Computed values

formula  case  theory  remark  result
amorphous phase of InGaZnO4 (270 K/ps quench)  O atom (bonded to 2 In and 1 Ga; 2.63 Å from the defect) at an O vacancy (charge 0; the missing O was bonded to 1 In and 2 Ga; nearest metals Ga at 1.4 Å, Ga at 1.5 Å, In at 2.3 Å, In at 3.3 Å and In at 3.7 Å)  r²SCAN  not checked against measurements; a learned potential made the glass; includes a lasting rearrangement of the glass; with the core hole its sign may differ  initial-state O 1s binding-energy shift (relative to its element's mean in the defect-free film) 0.61 eV; initial-state O 1s binding-energy shift (relative to the same atom without the defect) 0.56 eV
hydroxylated α-cristobalite SiO2(101) (single silanols, 4.9 OH/nm²)  surface O atom (bonded to Si, and to Si of the adsorbate; 0.1 Å above the adsorbate-free surface's top heavy atom) beside the adsorbed product of the step O-SiH2(NEt2)* + NH3 → O-SiH2(NH2)* + HNEt2 (earlier: SiH2(NEt2)2 binds at O-H and loses NEt2 as HNEt2), surface concentration Γ = 0.61 nm⁻²  r²SCAN ΔSCF on r²SCAN+rVV10 geometries  its lab check passed, but had no case like this; the product may have lower forms  core-level O 1s binding energy (from the vacuum level of the adsorbate-free surface, calibrated to one measured line) 538.01 eV; core-level O 1s binding-energy shift (relative to the substrate's own line) 0.04 eV; initial-state part of the O 1s shift (relative to the substrate's own line) -0.09 eV; final-state (screening) part of the O 1s shift (relative to the substrate's own line) 0.13 eV